Compound; Symmetry; Case; Functional; Calculated band gap Eg [eV]
hafnium vanadium oxide (HfVO₄); Pc; -; HSEsol; 2.4
(100) ordered Ta₀.₂₅Nb₀.₇₅N surface; Imm2; slab thickness = 4.4 Å; DFT-PBEsol; 0.0